With r2SCAN, we obtain for an O atom (bonded to 3 In and 1 Ga; 2.86 Å from the defect) at an O vacancy holding two H (charge 0; as two H on metals; the missing O was bonded to 2 In and 1 Ga; nearest metals Ga at 1.8 Å, In at 2.3 Å, Zn at 2.8 Å, In at 2.9 Å and Zn at 3.5 Å) in amorphous InGaZnO4 quenched at 270 K/ps (remark: such values missed their lab check; a learned potential made the glass; includes a lasting rearrangement of the glass) a quadrupole coupling C_Q of ¹⁷O of -1.80 MHz and a field-gradient asymmetry η of 0.26.